Calculated properties

r²SCAN run on orthorhombic trisodium orthonitrate (Na3NO4) in Pbca, orthorhombic finished: formation enthalpy = -1.15 eV atom⁻¹
r²SCAN run on tetragonal CaPb3Cl4F4 in P4mm, tetragonal finished: formation enthalpy = -2.40 eV atom⁻¹
r²SCAN run on tetragonal Ni2AuAl3 in P4/mmm, tetragonal finished: formation enthalpy = -0.54 eV atom⁻¹
r²SCAN+rVV10 run on Bi2CdSe4 in C2/m finished: formation enthalpy = -0.52 eV atom⁻¹
r²SCAN run on tetragonal CaRh2In2 in P4/mbm, tetragonal finished: formation enthalpy = -0.52 eV atom⁻¹
r²SCAN run on monoclinic La3CoPd in P21/c, monoclinic finished: formation enthalpy = -0.30 eV atom⁻¹
r²SCAN run on Ca2AlTaO6 in P21/c finished: formation enthalpy = -3.37 eV atom⁻¹
r²SCAN+U run on triclinic LiCo8O16 in P1, triclinic finished: formation enthalpy = -0.98 eV atom⁻¹
r²SCAN run on orthorhombic RbKPuO4 in Cmcm, orthorhombic finished: formation enthalpy = -2.47 eV atom⁻¹
r²SCAN run on MgNi2Ge in P63/mmc finished: formation enthalpy = -0.30 eV atom⁻¹
r²SCAN run on Zr2FeNiSb2 in I-42d finished: formation enthalpy = -0.68 eV atom⁻¹
r²SCAN run on LiBa3PtO6 in R-3c finished: formation enthalpy = -2.17 eV atom⁻¹
r²SCAN+rVV10 run on orthorhombic Ba2HfAs3 in Cmcm, orthorhombic finished: formation enthalpy = -1.29 eV atom⁻¹
r²SCAN run on BaCaTiO4 in P21/m finished: formation enthalpy = -3.26 eV atom⁻¹
r²SCAN run on CaLaCu2 in P63/mmc finished: formation enthalpy = -0.09 eV atom⁻¹
r²SCAN run on rhombohedral MgZn3 in R-3m, rhombohedral finished: formation enthalpy = -0.10 eV atom⁻¹